Computed values

Calculations on the reaction [C6H12BO2]* + HfCl4 → Cl* + [C6H12BO2]HfCl3* at a full inhibitor layer of pinacolborane (bound by HBpin → BC6H12O2* + ½ H2; 2.7 per nm²) on bare (111) face of copper (lateral cell area 1.48 nm², under 10 Pa of gas) with transition-state theory on optB88-vdW//r2SCAN+rVV10 (remark: not checked against measurements; from a constrained structure, not a true saddle; the product can fall back, so it assumes a further step that takes 1 s; the top may be a constrained point on the way into the layer; with estimated vibrations) yield a common logarithm of the net per-site reaction rate in s⁻¹ at 150 °C, competition from other reactions ignored of -20.2, a common logarithm of the net per-site reaction rate in s⁻¹ at 250 °C, competition from other reactions ignored of -18.8 and a common logarithm of the net per-site reaction rate in s⁻¹ at 350 °C, competition from other reactions ignored of -17.9. With transition-state theory on ωB97M-V//r2SCAN+rVV10, we obtain for the reaction Hf(NEtMe)4 → HfC12H32N4(H)* (in which the surface's O-H bond parts, with what it took from the surface in brackets; Hf(NEtMe)4 = tetrakis(ethylmethylamido)hafnium) at a full inhibitor layer of acetylacetone (enol) (bound by Hacac + OH* → C5H7O2* + H2O; 3.3 per nm²) on amorphous HfO2 with 6.7 OH per nm² (1.19 nm² cell, gas at 10 Pa) (remark: not checked against measurements; a product has no bond to the surface, and might desorb; crowded by its periodic images; one patch of a glass that a learned potential made; the product can fall back, so it assumes a further step that takes 1 s; with estimated vibrations) a common logarithm of the net per-site reaction rate in s⁻¹ at 150 °C, competition from other reactions ignored of -23.3, a common logarithm of the net per-site reaction rate in s⁻¹ at 250 °C, competition from other reactions ignored of -22.4 and a common logarithm of the net per-site reaction rate in s⁻¹ at 350 °C, competition from other reactions ignored of -21.7. Calculations on the reaction Hf(NMe2)4 → C8H23HfN4* + H* (by C-H scission; Hf(NMe2)4 = tetrakis(dimethylamido)hafnium) at a full inhibitor layer of 1-octanethiol (bound by OctSH → C8H17S* + ½ H2; 5.7 per nm²), less one molecule per cell, on bare (0001) face of ruthenium (lateral cell area 1.57 nm², under 10 Pa of gas) with transition-state theory on optB88-vdW//r2SCAN+rVV10 (remark: not checked against measurements; from a constrained structure, not a true saddle; the final products' energy is unknown; the reference layer relaxed to a lower form; with estimated vibrations) yield a common logarithm of the net per-site reaction rate in s⁻¹ at 150 °C, competition from other reactions ignored of -36.1, a common logarithm of the net per-site reaction rate in s⁻¹ at 250 °C, competition from other reactions ignored of -30.5 and a common logarithm of the net per-site reaction rate in s⁻¹ at 350 °C, competition from other reactions ignored of -26.6. With transition-state theory on HSE06-D3(BJ)//r2SCAN+rVV10, we obtain for the reaction Ge-H* + SiH3Cl → Ge-SiH3* + HCl on Si0.5Ge0.5(100)-(2×1), with one H on each dimer atom (1.22 nm² cell, gas at 10 Pa) (remark: r2SCAN+rVV10 missed its lab check on sticking probabilities; one random arrangement of the alloy; with estimated vibrations) a common logarithm of the net per-site reaction rate in s⁻¹ at 150 °C, competition from other reactions ignored of -14.6, a common logarithm of the net per-site reaction rate in s⁻¹ at 250 °C, competition from other reactions ignored of -11.5, a common logarithm of the net per-site reaction rate in s⁻¹ at 350 °C, competition from other reactions ignored of -9.3 and a common logarithm of the net per-site reaction rate in s⁻¹ at 450 °C, competition from other reactions ignored of -7.8. With transition-state theory on rev-vdW-DF2//r2SCAN+rVV10, we obtain for the reaction O-[C3H9Si]* + Al(iBu)3 → O-Al(iBu)2* + [C3H9Si]iBu (Al(iBu)3 = triisobutylaluminium) at a full inhibitor layer of (dimethylamino)trimethylsilane (bound by SiMe3(NMe2) + H* → SiC3H9* + C2H7N; 0.7 per nm²) on methylated a-SiO2 (SiOCH model) with 2.8 Si-CH3 and 1.4 OH per nm² (lateral cell area 1.45 nm², under 10 Pa of gas) (remark: not checked against measurements; one patch of a glass that a learned potential made; the slab may have a lower form; with estimated vibrations) a common logarithm of the net per-site reaction rate in s⁻¹ at 150 °C, competition from other reactions ignored of -18.1, a common logarithm of the net per-site reaction rate in s⁻¹ at 250 °C, competition from other reactions ignored of -15.4 and a common logarithm of the net per-site reaction rate in s⁻¹ at 350 °C, competition from other reactions ignored of -13.5. With transition-state theory on r2SCAN+rVV10, we obtain for the reaction [C4H9S]* + Ru(EtCp)2 → EtCp* + [C4H9S]Ru(EtCp) (Ru(EtCp)2 = bis(ethylcyclopentadienyl)ruthenium) at a full inhibitor layer of butanethiol (bound by BuSH → C4H9S* + ½ H2; 5.0 per nm²) on Mo(110) with a (2×1) overlayer of 0.5 ML O in threefold hollow sites (lateral cell area 1.82 nm², under 10 Pa of gas) (remark: not checked against measurements; a product has no bond to the surface, and might desorb; no saddle was found; the products lie above the transition state; with estimated vibrations) a common logarithm of the net per-site reaction rate in s⁻¹ at 150 °C, competition from other reactions ignored of -37.8, a common logarithm of the net per-site reaction rate in s⁻¹ at 250 °C, competition from other reactions ignored of -29.7 and a common logarithm of the net per-site reaction rate in s⁻¹ at 350 °C, competition from other reactions ignored of -24.3. With transition-state theory on optB88-vdW//r2SCAN+rVV10, we obtain for the reaction HfCp(OMe)3 → Hf(C5H5)(OMe)2* + OMe* (HfCp(OMe)3 = (cyclopentadienyl)trimethoxohafnium) at a full inhibitor layer of aniline (bound by aniline → C6H6N* + ½ H2; 2.7 per nm²) on bare W(110) (1.48 nm² cell, gas at 10 Pa) (remark: not checked against measurements; from a constrained structure, not a true saddle; the final products' energy is unknown; with estimated vibrations) a common logarithm of the net per-site reaction rate in s⁻¹ at 150 °C, competition from other reactions ignored of -31.5, a common logarithm of the net per-site reaction rate in s⁻¹ at 250 °C, competition from other reactions ignored of -26.7 and a common logarithm of the net per-site reaction rate in s⁻¹ at 350 °C, competition from other reactions ignored of -23.4. With transition-state theory on optB88-vdW//r2SCAN+rVV10, we obtain for the reaction C6H4N3* + H2 → benzotriazole + H* at a full inhibitor layer of benzotriazole (bound by benzotriazole → C6H4N3* + ½ H2; 5.0 per nm²) on bare TiN(100) (1.78 nm² cell, gas at 10 Pa) (remark: r2SCAN+rVV10 missed its lab check on layers' densities and losses; the loss may only thin the layer) a common logarithm of the net per-site reaction rate in s⁻¹ at 150 °C, competition from other reactions ignored of -14.7, a common logarithm of the net per-site reaction rate in s⁻¹ at 250 °C, competition from other reactions ignored of -10.3, a common logarithm of the net per-site reaction rate in s⁻¹ at 350 °C, competition from other reactions ignored of -7.2 and a common logarithm of the net per-site reaction rate in s⁻¹ at 450 °C, competition from other reactions ignored of -5.1. With transition-state theory on rev-vdW-DF2//r2SCAN+rVV10, we obtain for the reaction MoCl5 → MoCl4* + Cl* at a full inhibitor layer of trimethoxy(propyl)silane (bound by Si(nPr)(OMe)3 + H* → SiC5H13O2* + CH4O; 2.3 per nm²), less one molecule per cell, on hydroxylated m-ZrO2(-111) with 4.5 × 10¹⁴ bridging OH/cm² (lateral cell area 1.33 nm², under 10 Pa of gas) (remark: not checked against measurements; from a constrained structure, not a true saddle; in the adsorbed product the ligand only bridges to the surface; no saddle was found; other bonds change too; with estimated vibrations) a common logarithm of the net per-site reaction rate in s⁻¹ at 250 °C, competition from other reactions ignored of 4.1, a common logarithm of the net per-site reaction rate in s⁻¹ at 400 °C, competition from other reactions ignored of 4.1 and a common logarithm of the net per-site reaction rate in s⁻¹ at 550 °C, competition from other reactions ignored of 2.2. With transition-state theory on r2SCAN+rVV10, we obtain for the reaction Ge-H* + Hf(NMe2)4 → Ge-Hf(NMe2)3* + HNMe2 (Hf(NMe2)4 = tetrakis(dimethylamido)hafnium) on Ge(100)-(2×1), with one H on each dimer atom (1.28 nm² cell, gas at 10 Pa) (remark: this method missed its lab check on sticking probabilities) a common logarithm of the net per-site reaction rate in s⁻¹ at 150 °C, competition from other reactions ignored of 1.6, a common logarithm of the net per-site reaction rate in s⁻¹ at 250 °C, competition from other reactions ignored of 0.8, a common logarithm of the net per-site reaction rate in s⁻¹ at 350 °C, competition from other reactions ignored of 0.3 and a common logarithm of the net per-site reaction rate in s⁻¹ at 450 °C, competition from other reactions ignored of -0.1. Calculations on the reaction Ru(tmm)(CO)3 → Ru(tmm)(CO)2* + CO (Ru(tmm)(CO)3 = tricarbonyl(trimethylenemethane)ruthenium) at a full inhibitor layer of (dimethylamino)trimethylsilane (bound by SiMe3(NMe2) + H* → SiC3H9* + C2H7N; 2.7 per nm²) on amorphous MoO3 with 4.1 OH per nm² (a model of molybdenum's native oxide) (1.46 nm² cell, gas at 10 Pa) with transition-state theory on optB88-vdW//r2SCAN+rVV10 (remark: not checked against measurements; one patch of a glass that a learned potential made; with estimated vibrations) yield a common logarithm of the net per-site reaction rate in s⁻¹ at 250 °C, competition from other reactions ignored of -12.6 and a common logarithm of the net per-site reaction rate in s⁻¹ at 350 °C, competition from other reactions ignored of -10.5. With transition-state theory on HSE06-D3(BJ)//r2SCAN+rVV10, we obtain for the reaction O-H* + MoCl5 → O-MoCl4* + HCl at a full inhibitor layer of phenylphosphonic acid (bound by PhPO3H2 + OH* → PC6H6O3* + H2O; 3.6 per nm²), less one molecule per cell, on amorphous Al2O3 film surface with an areal OH density of 7.2/nm² (lateral cell area 1.11 nm², under 10 Pa of gas) (remark: not checked against measurements; one patch of a glass that a learned potential made; the slab has a lower form; with estimated vibrations) a common logarithm of the net per-site reaction rate in s⁻¹ at 250 °C, competition from other reactions ignored of -2.9, a common logarithm of the net per-site reaction rate in s⁻¹ at 400 °C, competition from other reactions ignored of -2.8 and a common logarithm of the net per-site reaction rate in s⁻¹ at 550 °C, competition from other reactions ignored of -2.6. With transition-state theory on HSE06-D3(BJ)//r2SCAN+rVV10, we obtain for the reaction N-H* + MoO2Cl2 → N-MoO2Cl* + HCl on NH2- and H-passivated Si(100)-(2×1) with one of each on every dimer and the NH2 groups lined up on a single side of the row (lateral cell area 1.18 nm², under 10 Pa of gas) (remark: r2SCAN+rVV10 missed its lab check on sticking probabilities; the adsorbed by-product has given its proton to another atom) a common logarithm of the net per-site reaction rate in s⁻¹ at 150 °C, competition from other reactions ignored of 4.2, a common logarithm of the net per-site reaction rate in s⁻¹ at 250 °C, competition from other reactions ignored of 4.1, a common logarithm of the net per-site reaction rate in s⁻¹ at 350 °C, competition from other reactions ignored of 3.9 and a common logarithm of the net per-site reaction rate in s⁻¹ at 450 °C, competition from other reactions ignored of 3.5. With transition-state theory on optB88-vdW//r2SCAN+rVV10, we obtain for the reaction O-H* + MoO2Cl2 → O-MoOCl2(OH)* on hydroxyl-covered hexagonal La2O3(0001) (OH coverage 10.0 nm⁻²) (lateral cell area 1.20 nm², under 10 Pa of gas) (remark: r2SCAN+rVV10 missed its lab check on sticking probabilities; a higher saddle may lie on the way; includes a surface proton's move; other bonds change too; the product can fall back, so it assumes a further step that takes 1 s; the saddle may be that of another motion; the slab has a lower form; the surface has many forms, and lower ones may exist; with estimated vibrations) a common logarithm of the net per-site reaction rate in s⁻¹ at 150 °C, competition from other reactions ignored of -8.5, a common logarithm of the net per-site reaction rate in s⁻¹ at 250 °C, competition from other reactions ignored of -6.8, a common logarithm of the net per-site reaction rate in s⁻¹ at 350 °C, competition from other reactions ignored of -5.6 and a common logarithm of the net per-site reaction rate in s⁻¹ at 450 °C, competition from other reactions ignored of -4.8. Calculations on the reaction BuSH → SH* + C4H9* (BuSH = butanethiol) on bare NiAl(110) (0.92 nm² cell, gas at 10 Pa) with transition-state theory on r2SCAN+rVV10 (remark: this method missed its lab check on sticking probabilities; the product can fall back, so it assumes a further step that takes 1 s; with estimated vibrations) yield a common logarithm of the net per-site reaction rate in s⁻¹ at 150 °C, competition from other reactions ignored of -1.8, a common logarithm of the net per-site reaction rate in s⁻¹ at 250 °C, competition from other reactions ignored of -1.8, a common logarithm of the net per-site reaction rate in s⁻¹ at 350 °C, competition from other reactions ignored of -3.4 and a common logarithm of the net per-site reaction rate in s⁻¹ at 450 °C, competition from other reactions ignored of -4.8. With transition-state theory on optB88-vdW//r2SCAN+rVV10, we obtain for the reaction Ru(EtCp)2 → Ru(EtCp)* + EtCp* (Ru(EtCp)2 = bis(ethylcyclopentadienyl)ruthenium) on bare (110) face of tantalum (lateral cell area 1.23 nm², under 10 Pa of gas) (remark: r2SCAN+rVV10 missed its lab check on sticking probabilities; a higher saddle may lie on the way; the adsorbed molecule has a nearly broken bond) a common logarithm of the net per-site reaction rate in s⁻¹ at 150 °C, competition from other reactions ignored of 4.2, a common logarithm of the net per-site reaction rate in s⁻¹ at 250 °C, competition from other reactions ignored of 4.1, a common logarithm of the net per-site reaction rate in s⁻¹ at 350 °C, competition from other reactions ignored of 4.1 and a common logarithm of the net per-site reaction rate in s⁻¹ at 450 °C, competition from other reactions ignored of 4.1.